| Crystal | Case | Functional | Remark | Result |
|---|---|---|---|---|
| W(110) (clean surface) | reaction MoOF4 → MoF4* + O* at a full inhibitor layer of aniline (bound by aniline → C6H6N* + ½ H2; 2.0 per nm²), 1.48 nm² supercell | rev-vdW-DF2//r2SCAN+rVV10 | not checked against measurements | transition-state energy (relative to the separated reactants) -3.76 eV; shift of the transition-state energy by the inhibitor (inhibited less uninhibited surface, each at its best site) -0.17 eV; reaction energy (from the separated reactants to the adsorbed products) -4.41 eV |
| polar orthorhombic (Pca21) ZrO2 with Mg on 6.25% of the cation sites and compensating vacancies on 3.12% of the O sites | (111) film, 0% biaxial strain, one Zr30Mg2O62 SQS | r2SCAN+rVV10 | - | mean Born effective charge of Mg 2.28 e; mean Born effective charge of Zr 5.30 e; mean Born effective charge of O -2.64 e |
| amorphous-phase InGaZnO4 | O atom (bonded to 2 Ga and 2 Zn at 1.88 to 2.26 Å), pristine, quenched model 5 | LAK on r2SCAN geometries | such values missed their lab check; a learned potential made the glass | quadrupole coupling C_Q of ¹⁷O -3.28 MHz |
| polar orthorhombic (Pca21) Hf0.5Zr0.5O2 with La on 6.25% of the cation sites and compensating vacancies on 1.56% of the O sites | (111) thin film, in-plane biaxial strain +1%, one Hf15Zr15La2O63 quasirandom supercell, homogeneous ferroelectric switching with the path passing through the tetragonal polymorph | PBEsol | the same calculation in r2SCAN+rVV10 missed its lab check; the tetragonal structure is no minimum here, so the path may pass by others; real films switch at far lower fields | intrinsic coercive field from the path's steepest slope (forward) 9.7 MV/cm; intrinsic coercive field from the path's steepest slope (backward) 6.3 MV/cm |